1. wurtzite GaN (P63mc), B on Ga's site next to interstitial N, charge 0, spin 1/2, about Cs symmetry, nucleus: Ga with 4 N at 1.91 to 1.95 Å, 3.64 Å from the atom with the most spin, mean of 2 alike: DD-PBE0 on HSE06 geometries (remark: the isotropic part lacks core polarization) isotropic hf interaction constant a of ⁶⁹Ga 13.2 MHz, dipolar hyperfine coupling T(⁶⁹Ga) (A∥ = A_iso + 2T) 1.11 MHz
2. gas-phase dissociative electron attachment e⁻ + GeMe3Br → GeMe3⁻ + Br: ωB97M-V//ωB97X-D3(BJ) (remark: not checked against measurements) thermochemical onset at 0 K 2.60 eV
3. amorphous SiO2 with 4.1 OH per nm², etch step (*O)SiF3 + HCl(g) → *OH + SiClF3(g) (HCl breaking the last Si-O back bond; once the site has reacted with 1 HF), at a site where one Si atom starts bonded to F at 1.56, F at 1.57, F at 1.57, O at 1.59 Å, 1.45 nm² cell: transition-state theory on ωB97M-V//r²SCAN+rVV10 (remark: r2SCAN+rVV10 missed its lab check on barriers; one patch of a glass that a learned potential made; one site of one small amorphous model; the surface is metastable, as it has a lower form) common logarithm of the reaction frequency per free site in s⁻¹ at 25 °C, gas supplied at 1 Torr -17.1, common logarithm of the reaction frequency per free site in s⁻¹ at 250 °C, gas supplied at 1 Torr -8.9, common logarithm of the reaction frequency per free site in s⁻¹ at 600 °C, gas supplied at 1 Torr -4.5, log10 k (k in s⁻¹) at 25 °C, starting from the adsorbed state -11.1, log10 k (k in s⁻¹) at 250 °C, starting from the adsorbed state -1.3
4. single Li interstitial in H-free a-SiOC containing 9% C, q = +1, E_F = E_g/2 above the VBM, average of the lowest-energy sites of all cells: DD-PBE0 on r²SCAN geometries (remark: not checked against measurements; the glass is a bond-switching model) solution energy relative to a free Li atom -3.47 eV
5. reaction PbOF(g) + e⁻ → PbO⁻(g) + F(g): ωB97M-V//ωB97X-D3(BJ) (remark: not checked against measurements) thermochemical onset at 0 K 2.15 eV
6. rutile MgF2, point defect Cl_i: r²SCAN (remark: the guest may have taken a host atom's site) Q_Bader(Cl), q = +3 1.27 e, Q_Bader(Cl), q = +2 0.81 e
7. polar orthorhombic (Pca21) HfO2 with Y on 12.5% of the cation sites and compensating vacancies on 3.12% of the O sites, with the dopants filling adjacent cation planes in turn, normal to the polar phase's a axis, stress-free, Hf28Y4O62 cell: r²SCAN+rVV10 crystal volume per cation-sublattice site 33.81 Å3, mean polar displacement of the anions from their fluorite sites 0.240 angstrom
8. the reaction HCOOH* → COOH* + H* on Rh(111) precovered with 3.0 CH2CHCH2 per nm², 1.01 nm² cell: rev-vdW-DF2 transition-state C–H bond length for the bond being broken 1.17 angstrom, rigid-slab imaginary frequency at the first-order saddle point, given as a positive number 290 cm-1, net Bader charge on the adsorbate in the activated complex -0.34 e, ZPE correction to the forward barrier -0.06 eV
9. a-InGaO (In:Ga = 2:1), O atom (bonded to 3 In and 1 Ga; 3.42 Å from the defect) at an O vacancy (charge 0; the missing O was bonded to 1 In and 2 Ga; nearest metals Ga at 2.0 Å, In at 2.1 Å, Ga at 2.3 Å, In at 2.4 Å and In at 3.2 Å): HSE06 on r²SCAN geometries (remark: such values missed their lab check; a learned potential made the glass) ¹⁷O quadrupolar coupling constant C_Q 1.72 MHz
10. dissociation of adsorbed RuHOF3 into adsorbed RuOF3 and H on Ru(0001): RPBE//rev-vdW-DF2 (remark: further bonds break past the saddle) activation energy (E_a) relative to the adsorbed reactant state 0.37 eV
11. aqueous reaction Si(NHSiH3)2F-NHSiH3 + HF + CH3COOH (Si–N cleavage, silicon nitride cluster model), 3 extra explicit H2O, [preassociated etchant] = 1 M, associative mechanism: ωB97M-V/C-PCM//B3LYP-D4 (remark: this method missed its lab check) product-complex free energy at 25 °C, referenced to the free reactants -30.9 kJ mol⁻¹
12. an adlayer of atomic F on Si-terminated NbSi2(10-12), 1.53 nm² cell: rev-vdW-DF2 (remark: the surface itself rearranges) work function Φ at 7.8 nm⁻² 5.63 eV, layer-averaged Bader charge of the adsorbates at a surface density of 7.8 nm⁻² -0.85 e, work function Φ at 9.8 nm⁻² 5.68 eV, layer-averaged Bader charge of the adsorbates at a surface density of 9.8 nm⁻² -0.85 e, work function Φ at 11.7 nm⁻² 5.76 eV, layer-averaged Bader charge of the adsorbates at a surface density of 11.7 nm⁻² -0.84 e